Computed values

Crystal	System	Method	Remark	Core-level Mo 3d5/2 binding energy (from the Fermi level, calibrated to one measured line) [eV]	Core-level Mo 3d5/2 binding-energy shift (relative to the substrate's own line) [eV]	Initial-state part of the Mo 3d5/2 shift (relative to the substrate's own line) [eV]	Final-state (screening) part of the Mo 3d5/2 shift (relative to the substrate's own line) [eV]
bare Mo(110)	surface Mo atom (bonded to 10 Mo, and to 2 C of the adsorbate; level with the adsorbate-free surface's top heavy atom; one of 3 alike) beside intact adsorbed Ru(acac)3, coverage 0.65 per nm²	r2SCAN ΔSCF on r2SCAN+rVV10 geometries	its lab check passed, but had no case like this; partly dissociated, with a bond stretched by over 18%; at best metastable, as a reacted form is lower	227.66	-0.24	-0.16	-0.08